formula & symmetry & functional & result \\
\hline
Mn6Fe2Co & P21/m & r2SCAN meta-GGA & average Bader charge of Mn 0.16 e; average Bader charge of Fe -0.19 e; average Bader charge of Co -0.57 e \\
orthorhombic Zr$_3$Zn$_2$Al & Cmmm, orthorhombic & r2SCAN meta-GGA & average Bader charge of Zr 0.99 e; average Bader charge of Zn -0.99 e; average Bader charge of Al -0.99 e \\
triclinic Ti$_5$VSe$_{10}$ & P$\bar{1}$, triclinic & r2SCAN meta-GGA & average Bader charge of Ti 1.67 e; average Bader charge of V 1.29 e; average Bader charge of Se -0.96 e \\
monoclinic Ba$_2$Al$_2$Ge$_3$ & C2/m, monoclinic & r2SCAN meta-GGA & average Bader charge of Ba 1.24 e; average Bader charge of Al 1.50 e; average Bader charge of Ge -1.83 e \\
monoclinic ordered KIn$_{1.5}$Ga$_{0.5}$I$_3$ & C2/m, monoclinic & r²SCAN+rVV10 & average Bader charge of K 0.82 e; average Bader charge of In 0.64 e; average Bader charge of Ga 0.57 e; average Bader charge of I -0.68 e \\
Ba2Ir3PtSb4 & P-4m2 & r2SCAN meta-GGA & average Bader charge of Ba 1.29 e; average Bader charge of Ir -1.04 e; average Bader charge of Pt -0.83 e; average Bader charge of Sb 0.34 e \\
hexagonal KSnAs & P6$_3$mc, hexagonal & r²SCAN+rVV10 & average Bader charge of K 0.75 e; average Bader charge of Sn 0.25 e; average Bader charge of As -1.00 e \\
trigonal CaLa$_3$Al$_8$ & P3m1, trigonal & r2SCAN meta-GGA & average Bader charge of Ca 1.27 e; average Bader charge of La 1.08 e; average Bader charge of Al -0.57 e \\
monoclinic NaLiMnO$_3$ & C2/m, monoclinic & r²SCAN+U & average Bader charge of Na 0.85 e; average Bader charge of Li 0.91 e; average Bader charge of Mn 1.97 e; average Bader charge of O -1.24 e \\
orthorhombic Cu$_2$Ag$_2$Au$_3$ & Cmmm, orthorhombic & r2SCAN meta-GGA & average Bader charge of Cu 0.36 e; average Bader charge of Ag 0.10 e; average Bader charge of Au -0.31 e \\
monoclinic NaMoO$_3$F & P2$_1$/m, monoclinic & r2SCAN meta-GGA & average Bader charge of Na 0.91 e; average Bader charge of Mo 2.82 e; average Bader charge of O -0.98 e; average Bader charge of F -0.80 e \\
tetragonal CaLaMg$_2$Au$_4$ & P4/mmm, tetragonal & r2SCAN meta-GGA & average Bader charge of Ca 1.40 e; average Bader charge of La 1.56 e; average Bader charge of Mg 1.49 e; average Bader charge of Au -1.48 e \\